Formula	System	Functional	Remark	Bader charge of the reacting Co atom at the transition state [e]	Bader charge of the reacting C atom at the transition state [e]	Bader charge of the reacting H atom at the transition state [e]
bare cobalt(0001)	reaction Ru(EtCp)2 → C14H17Ru* + H* (by C-H scission; Ru(EtCp)2 = bis(ethylcyclopentadienyl)ruthenium) at a full inhibitor layer of ethanol (bound by EtOH → C2H5O* + ½ H2; 5.4 per nm²), less one molecule per cell,, 1.47 nm² of surface per supercell	r2SCAN+rVV10	an unconfirmed saddle; the reference layer relaxed to a lower form	0.10	-0.17	-0.13